Formula	Symmetry	Case	Functional	Remark	Energy of substitution [eV]
Ga2SeS	P3m1	Cd substituting for Ga (site 4 of 4), 1 in 16	PBE+D3	doubtful: it includes the strain energy of another functional's geometry	0.93
SnSi2CGe2	P3m1	Bi at the Ge position (next to 3 Si and 1 Sn), 1 in 8	rev-vdW-DF2	doubtful: it includes the strain energy of another functional's geometry	1.73
L10 CuNi	P4/mmm	Pt at the Cu position, 1 in 16	PBEsol	doubtful: it includes the strain energy of another functional's geometry	-0.48
FeLiP	P4/nmm	Sb at the P position, 1 in 8	SCAN	doubtful: it includes the strain energy of another functional's geometry	1.79
wurtzite SiC	-	B at the C position, under +1.5% of biaxial strain in the (0001) plane, 1 in 18	PBE	doubtful	2.08
Cr4NbTa	F-43m	vanadium at the Ta position, 1 in 4	PBEsol	-	0.60
AlFeBi2O6	R3	Pb at the Bi position (site 1 of 2), 1 in 8	PW91	doubtful: it includes the strain energy of another functional's geometry	0.69
cubic BN	-	As at the N position, 1 in 27	PBE+D3(BJ)	doubtful: it includes the strain energy of another functional's geometry	9.81
zincblende MgSe	-	Fe at the Mg position, 1 in 27	r2SCAN	doubtful: it includes the strain energy of another functional's geometry	2.80
WO3	Im-3	Mo substituting for W, 1 in 8	PET-MAD-S 1.6 (machine-learned potential)	-	1.41
gamma-ZnCl2	-	Sb at the Zn position, 1 in 8	PBE+D3	doubtful: it includes the strain energy of another functional's geometry	2.59
SnGe3	P3m1	Sb at the Ge position (next to 1 Ge and 3 Sn), 1 in 27	PET-MAD-S 1.6 (machine-learned potential)	-	0.33
ScCdRbN2	Pmm2	Cs at the Rb position, 1 in 6	PBE	-	0.03
PdPtSi	C2/m	Zn at the Pd position, 1 in 8	PBE	doubtful: it includes the strain energy of another functional's geometry	1.38
Si-III	-	substitutional As, 1 in 32	PET-OMAD-S (machine-learned potential)	-	0.27
AlGaP2	P-4m2	Hg at the Ga position, 1 in 8	SevenNet-0 (machine-learned potential)	-	1.35